Compound, Symmetry, Method, Fraction of hole scattering due to polar phonons in the pure crystal at 600 K [%], "p-type power factor anisotropy at 600 K (AMSET, best-axis peak over worst-axis value at the same doping)", AMSET best-axis power factor S²σ at optimal hole doping at 600 K [μW/(cm K²)], Electrical conductivity σ computed with AMSET for 10¹⁹ cm⁻³ hole doping at 600 K [S/cm], "μ_h (p = 10¹⁹ cm⁻³, 600 K, AMSET) [cm²/(V s)]"
olivine-type Ca2SiSe4, -, "AMSET without the carriers' screening of phonons (r2SCAN's bands fitted to HSE06's, with spin-orbit coupling)", 96, 4.2, 4.7, 3, 2
HgBeTe2, I-42d, "AMSET without the carriers' screening of phonons (r2SCAN's bands fitted to HSE06's, with spin-orbit coupling)", 97, 1.0, 11.5, 37, 23
Ca3SnSe4, "P4/mmm, tetragonal", "AMSET without the carriers' screening of phonons (r2SCAN's bands fitted to HSE06's, with spin-orbit coupling)", 98, 1000, 13.1, 117, 73
Cu2InBSe4, "I-4, tetragonal", "AMSET without the carriers' screening of phonons (r2SCAN's bands fitted to HSE06's, with spin-orbit coupling)", 95, 1.4, 25.5, 27, 17
Be2GeSiAs4, "I-4, tetragonal", "AMSET without the carriers' screening of phonons (r2SCAN's bands fitted to HSE06's, with spin-orbit coupling)", 82, 1.0, 45.9, 172, 107
Zn2VN3, "Cmc21, orthorhombic", "AMSET without the carriers' screening of phonons (r2SCAN's bands fitted to HSE06's, with spin-orbit coupling)", 98, 2.4, 14.8, 15, 9
thallium gallium ditelluride, "I4/mcm, tetragonal", "AMSET without the carriers' screening of phonons (r2SCAN's bands fitted to HSE06's, with spin-orbit coupling)", 96, 7.4, 14.2, 12, 7
Cu2InAlO4, "P-3m1, trigonal", "AMSET without the carriers' screening of phonons (r2SCAN's bands fitted to HSE06's, with spin-orbit coupling)", 90, 8.8, 21.6, 3, 2
Mg2ZnTe3, Cc, "AMSET without the carriers' screening of phonons (r2SCAN's bands fitted to HSE06's, with spin-orbit coupling)", 93, 1.0, 10.0, 19, 12
Ge8Se7S, "P-1, triclinic", "AMSET without the carriers' screening of phonons (r2SCAN's bands fitted to HSE06's, with spin-orbit coupling)", 89, 2.0, 20.2, 22, 14
B1 calcium polonide, -, "AMSET without the carriers' screening of phonons (r2SCAN's bands fitted to HSE06's, with spin-orbit coupling)", 97, 1.0, 6.1, 39, 25
Cu2Al2TeSe3, "C2, monoclinic", "AMSET without the carriers' screening of phonons (r2SCAN's bands fitted to HSE06's, with spin-orbit coupling)", 97, 1.2, 17.3, 23, 14
Sr3Ge2O7, I4/mmm, "AMSET without the carriers' screening of phonons (r2SCAN's bands fitted to HSE06's, with spin-orbit coupling)", 97, 4.9, 5.4, 1, 1
stannite CuZn2InS4, "I-42m, tetragonal", "AMSET without the carriers' screening of phonons (r2SCAN's bands fitted to HSE06's, with spin-orbit coupling)", 96, 1.0, 17.7, 15, 9
Mg2HgTe3, "Cc, monoclinic", "AMSET without the carriers' screening of phonons (r2SCAN's bands fitted to HSE06's, with spin-orbit coupling)", 96, 1.2, 8.7, 15, 9
MgGa2Te4, "I-4, tetragonal", "AMSET without the carriers' screening of phonons (r2SCAN's bands fitted to HSE06's, with spin-orbit coupling)", 92, 1.0, 14.2, 30, 19
CuHg2AlS4, I-4, "AMSET without the carriers' screening of phonons (r2SCAN's bands fitted to HSE06's, with spin-orbit coupling)", 96, 1.1, 13.3, 7, 5
Al2GeS, "I-42d, tetragonal", "AMSET without the carriers' screening of phonons (r2SCAN's bands fitted to HSE06's, with spin-orbit coupling)", 91, 1.4, 43.2, 21, 13
MgHg2S3, "Imm2, orthorhombic", "AMSET without the carriers' screening of phonons (r2SCAN's bands fitted to HSE06's, with spin-orbit coupling)", 93, 1.7, 12.5, 8, 5
chalcopyrite cadmium tin diphosphide, -, "AMSET without the carriers' screening of phonons (r2SCAN's bands fitted to HSE06's, with spin-orbit coupling)", 91, 1.0, 41.4, 71, 44
Ga2SiSe, "I-42d, tetragonal", "AMSET without the carriers' screening of phonons (r2SCAN's bands fitted to HSE06's, with spin-orbit coupling)", 88, 1.0, 47.4, 53, 33
rhombohedral BiAlO3, "R3c, rhombohedral", "AMSET without the carriers' screening of phonons (r2SCAN's bands fitted to HSE06's, with spin-orbit coupling)", 85, 1.2, 5.3, 2, 1
Cd2SiS4, I-42m, "AMSET without the carriers' screening of phonons (r2SCAN's bands fitted to HSE06's, with spin-orbit coupling)", 97, 1.2, 3.5, 6, 4
AgScSe2, "P212121, orthorhombic", "AMSET without the carriers' screening of phonons (r2SCAN's bands fitted to HSE06's, with spin-orbit coupling)", 98, 2.6, 5.7, 21, 13
TiGeO3, "R-3, rhombohedral", "AMSET without the carriers' screening of phonons (r2SCAN's bands fitted to HSE06's, with spin-orbit coupling)", 98, 1.5, 2.8, 25, 16
Ga4GeAs2Se, "I-42m, tetragonal", "AMSET without the carriers' screening of phonons (r2SCAN's bands fitted to HSE06's, with spin-orbit coupling)", 87, 1.0, 41.3, 85, 53
RhSnS, "P21/c, monoclinic", "AMSET without the carriers' screening of phonons (r2SCAN's bands fitted to HSE06's, with spin-orbit coupling)", 94, 1.3, 68.0, 149, 92
Ga3AlSe4, "P63mc, hexagonal", "AMSET without the carriers' screening of phonons (r2SCAN's bands fitted to HSE06's, with spin-orbit coupling)", 81, 3.8, 14.3, 34, 21
CuPdSbS3, "P212121, orthorhombic", "AMSET without the carriers' screening of phonons (r2SCAN's bands fitted to HSE06's, with spin-orbit coupling)", 92, 1.7, 22.9, 23, 15
Cu2HgSiS4, Pmn21, "AMSET without the carriers' screening of phonons (r2SCAN's bands fitted to HSE06's, with spin-orbit coupling)", 97, 2.4, 15.4, 8, 5
Zn2TeS, "Cm, monoclinic", "AMSET without the carriers' screening of phonons (r2SCAN's bands fitted to HSE06's, with spin-orbit coupling)", 90, 54.3, 31.3, 28, 17
Cs2Te3, "Cmc21, orthorhombic", "AMSET without the carriers' screening of phonons (r2SCAN's bands fitted to HSE06's, with spin-orbit coupling)", 84, 16.6, 4.8, 2, 1